Calculated properties

rev-vdW-DF2 run on NbW2MoS8 in Pmm2, +2.4% shear strain between [001] and [100] finished: DOS within ~0.4 eV of E_F = 0.298 states/eV per atom, strain-induced change in total energy = 2.660 meV/atom, shear stress τ = 1.977 GPa
SG4 run on C10H4Bi2S2 in P2_1/c, -1% (001) biaxial strain finished: DOS within ~0.4 eV of E_F = 0.093 states/eV per atom
HSEsol run on LiGdMg2 in I4/mmm finished: DOS within ~0.4 eV of E_F = 0.571 states/eV per atom, G_VRH = 12.76 GPa, E_Hill = 33.76 GPa, maximum phonon frequency at Γ (simulation cell) = 278.1 cm⁻¹, highest spin moment of any atom = 7.539 μB, Poisson's ratio (Hill) = 0.323
HSE run on Ir2Fe in P-3m1, UUD spin structure finished: DOS within ~0.4 eV of E_F = 0.606 states/eV per atom, spin polarisation near the Fermi level = -4.86 %, highest spin moment of any atom = 3.399 μB